Computed values

We ran r2SCAN meta-GGA on PON (phosphorus oxynitride) [P4$_{1}$] and found that its density is 2.75 g/cm³, its energy above competing phases is 15 meV/atom and its cohesive energy is 4.94 eV/atom.